{"formula": "one Nb atom on a free-standing octahedral (1T) HfS2 monolayer missing one S atom from the upper face and a nearest S atom from the lower face", "case": "at its adsorption site", "xc": "r2SCAN+rVV10", "remark": "the spin state depends on the k-mesh", "Hirshfeld moment of Nb [μB]": 0.03, "net spin moment [μB]": 1}